First-principles data

r2SCAN meta-GGA gives InAlSbAs (space group R3m) a mass per unit volume of 4.857 g/cm3, a mean distance to the closest neighbouring atom of 2.634 Å, a lattice parameter a of 4.334 Å, a lattice parameter c of 42.68 Å and a ⟨d⟩ from the Sb site to its 4 NNs of 2.695 Å.
SevenNet-l3i5 (machine-learned potential) gives Pb₃NiBa (space group I4mm, no. 107) an elastic stiffness c44 of 6.84 GPa, an isotropic Poisson ratio (VRH) of 0.399, a polycrystalline longitudinal sound velocity of 2.571 km s⁻¹, a S-wave velocity of the polycrystalline material of 1.055 km s⁻¹ and an elastic-constant Debye temperature TD of 115.5 K.
GLLB-SC gives Be₃Pb₃S₂Se₄ (space group Cm, no. 8) (-0.75% [010] uniaxial strain) (remark: doubtful) an electron band mass of 1.10 m_e.
DFT (PBEsol) predicts that SrTiN2O8 (space group C2/c) (-3.6% biaxial strain in the (100) plane, other dimensions held) has a hole eff. mass (directional harmonic avg.) of 1.455 m_e, a strain energy Es of 24.31 meV atom⁻¹ and a mean in-plane stress σ∥ (positive = tensile) of -9.390 GPa.
SevenNet-0+D3(BJ) (machine-learned potential) predicts that barium aluminum niobate (Ba₂AlNbO₆) (space group Fm3̄m, no. 225) (remark: without LO-TO splitting) has a highest Γ-point phonon frequency of 748 cm-1.
OFR2 gives W₃TiHf₂C₂ (space group P3m1, no. 156) an E_f of -0.13 eV per atom.
r2SCAN+rVV10 gives Nb₂MnS₄Se₂ (space group P3m1, no. 156) (NSP calculation) an electronic DOS in a window of about ±0.4 eV centered on the Fermi energy of 0.749 states/eV per atom.
HSE06 hybrid DFT predicts that In6TaVO8 (space group Pmm2) (+1.6% biaxial strain in the (001) plane) has a lattice parameter a of 6.020 Å, a cell parameter along the b axis of 8.005 Å, a lattice parameter c of 6.665 Å, a mass per unit volume of 5.422 g/cm3, a mean distance to the closest neighbouring atom of 2.012 Å and a minimum first-shell distance around Ta of 1.841 Å.
HSE06+D3 gives C₈H₉NOS (space group P1̄, no. 2) (pressurized to 3 GPa) a first-shell S bond distance (max.) of 1.661 Å and a volumetric strain of -15.31 %.
r2SCAN+D3(BJ) predicts that W3S2Se2Te2 (space group P3m1) (-3% biaxial strain in the (0001) plane) (remark: doubtful: the gap is so narrow that the bands may be crossed or inverted) has a calculated Eg (direct) of 0.560 eV.
DFT (PBEsol) predicts that Ba3Tb2O5Cl2 (space group I4/mmm) (+2.4% biaxial strain in the (110) plane, other dimensions held) has a maximum local spin moment of 5.767 Bohr magnetons, a strain energy Es of 10.58 meV atom⁻¹ and a mean in-plane stress σ∥ (positive = tensile) of 3.214 GPa.
DFT (PBEsol) predicts that PdCu2Al (space group P4/mmm) has an atomic volume of 12.8 Å³/atom.